First-principles data

With r2SCAN meta-GGA, we obtain for Hf5Te8 [C2/m] a lattice parameter a of 13.29 Å, a b-axis lattice constant of 8.072 Å, a c-axis lattice parameter of 9.596 Å, a mass density of 8.499 g/cm^3, a nearest-neighbor distance averaged over all atoms of 2.865 Å and a cell angle beta (conventional cell) of 133.5 °.

Calculations on Sb at the S position (site 3 of 5) in Zn2Pb3S5 [Cm] (1 of 15 replaced) with DFT (PBEsol) yield a lattice parameter a of 6.874 Å, a b-axis lattice constant of 3.968 Å, a c-axis lattice parameter of 17.82 Å, a mean distance between the dopant and its 3 nearest neighbours of 2.946 Å and a change in cell volume per atom of 1.519 %.